Calculated properties

crystal, system, functional, remark, segregation energy relative to a substitutional site in bulk Al (negative = favorable segregation) [eV]
"Zn in fcc Al at the Σ = 11 symmetric tilt boundary, GB plane (113), rotation axis [1-10]", "most stable interstitial site, solute coverage of 1 atom per 0.93 nm²", r2SCAN, this method missed its lab check, 1.07